Computed values

* Pt(111)/wz-AlN(0001)/Pt(111) heterostructure under short-circuit conditions, 8 cation planes thick, fcc Pt strained to fit the film, abrupt single-domain model, with 1 N added for each outermost cation at its top interface, polarized toward the top interface: r2SCAN+rVV10 (remark: not checked against measurements; an electrode reconstructed) out-of-plane electric field in the film (negative if it opposes the polarization) -6.5 MV/cm
* wurtzite-phase ZnO (0001) layer between two grounded N-terminated MoN (0001) contacts, idealized single-domain stack with sharp interfaces, film of 8 cation planes, its in-plane lattice imposed on MoN (NiAs prototype): LDA on r2SCAN+rVV10 geometries (remark: not checked against measurements; an electrode reconstructed; carriers spilled into the film in r2SCAN+rVV10, so barriers and fields reflect a pinned band edge, not the interface) out-of-plane electric field in the film (negative if it opposes the polarization) -2.8 MV/cm
* shorted capacitor of polar (Pca21) Hf0.5Zr0.5O2 (001) on Ti-ended TiN(111) and under Ir(111), 8 cation planes thick, ordered alloy, rock-salt TiN and fcc Ir strained to fit the film, abrupt single-domain model, polarization counted from cubic fluorite, polarized away from the top interface: r2SCAN+rVV10 (remark: not checked against measurements; the top electrode is strained by up to 6.9%; the film became distorted at an interface) out-of-plane electric field in the film (negative if it opposes the polarization) -9.3 MV/cm
* ferroelectric Pca2_1 Hf0.5Zr0.5O2(001) film sandwiched between Ti-terminated TiN(111) electrodes under short-circuit conditions, 8 cation planes thick, ordered alloy, rock-salt TiN strained to fit the film, single domain, polarization counted from cubic fluorite, with Ge in place of all the outermost cations at its top interface, polarized away from the top interface: RPBE on r2SCAN+rVV10 geometries (remark: not checked against measurements; an interface reacted; the film became distorted at an interface) out-of-plane electric field in the film (negative if it opposes the polarization) -10.0 MV/cm
* a shorted capacitor of wurtzite Zn0.67Mg0.33O (0001) between Re(0001) electrodes, 8 cation planes thick, ordered alloy with zigzag chains of the rarer cation, hcp Re strained to fit the film, single domain: PBEsol on r2SCAN+rVV10 geometries (remark: not checked against measurements; an interface reacted; a band edge is near the Fermi level in r2SCAN+rVV10, so carriers may spill into the film) out-of-plane electric field in the film (negative if it opposes the polarization) 4.4 MV/cm
* (001)-oriented polar orthorhombic Hf0.5Zr0.5O2 (space group Pca2_1) between short-circuited (110)-oriented molybdenum electrodes, single-domain ordered alloy film of 8 cation planes, atomically sharp contacts to bcc molybdenum strained to match it, P with respect to cubic fluorite, 1/2 additional fluorine per outermost cation at the upper contact, polarized toward that contact: r2SCAN+rVV10 (remark: not checked against measurements) out-of-plane electric field in the film (negative if it opposes the polarization) 1.5 MV/cm
* a shorted capacitor of tetragonal (P4mm) BaTiO3 (001) between Pt(001) electrodes, 17 cation planes thick, ending in BaO, fcc Pt strained to fit the film, abrupt single-domain model, with Ca in place of all the outermost cations at its top interface, polarized away from the top interface: r2SCAN+rVV10 (remark: not checked against measurements) out-of-plane electric field in the film (negative if it opposes the polarization) 0.7 MV/cm
* (001)-oriented polar orthorhombic ZrO2 (space group Pca2_1) between short-circuited (111)-oriented rhodium electrodes, single-domain film of 8 cation layers, sharp interfaces, fcc Rh electrodes strained to the film lattice, P relative to cubic fluorite: RPBE on r2SCAN+rVV10 geometries (remark: not checked against measurements) out-of-plane electric field in the film (negative if it opposes the polarization) 3.7 MV/cm
* Pt(111)/wz-Al0.67Sc0.33N(0001)/Pt(111) heterostructure under short-circuit conditions, 8 cation planes thick, ordered alloy with zigzag chains of the rarer cation, fcc Pt strained to fit the film, single domain, with 1/3 F added for each outermost cation at its top interface, polarized toward the top interface: LDA on r2SCAN+rVV10 geometries (remark: not checked against measurements) out-of-plane electric field in the film (negative if it opposes the polarization) -4.2 MV/cm
* shorted capacitor of wurtzite Al0.67Sc0.33N (0001) on Pt(111) and under Zr-ended ZrN(111), 8 cation planes thick, ordered alloy with zigzag chains of the rarer cation, fcc Pt and rock-salt ZrN strained to fit the film, abrupt single-domain model, polarized away from the top interface: TASK on r2SCAN+rVV10 geometries (remark: not checked against measurements) out-of-plane electric field in the film (negative if it opposes the polarization) 8.4 MV/cm
* (001)-oriented polar orthorhombic HfO2 (space group Pca2_1) between short-circuited (110)-oriented tungsten electrodes, 8 cation planes thick, bcc W strained to fit the film, abrupt single-domain model, polarization counted from cubic fluorite, with 1 O removed for each outermost cation at its top interface, polarized toward the top interface: LDA on r2SCAN+rVV10 geometries (remark: not checked against measurements) out-of-plane electric field in the film (negative if it opposes the polarization) -4.5 MV/cm
* ferroelectric Pca2_1 Hf0.5Zr0.5O2(001) film sandwiched between Ta-terminated TaN(111) electrodes under short-circuit conditions, 8 cation planes thick, ordered alloy, rock-salt TaN strained to fit the film, abrupt single-domain model, polarization counted from cubic fluorite, with 1/2 O removed and 1/2 F added for each outermost cation at its top interface, polarized toward the top interface: LDA on r2SCAN+rVV10 geometries (remark: not checked against measurements; an electrode reconstructed) out-of-plane electric field in the film (negative if it opposes the polarization) 3.6 MV/cm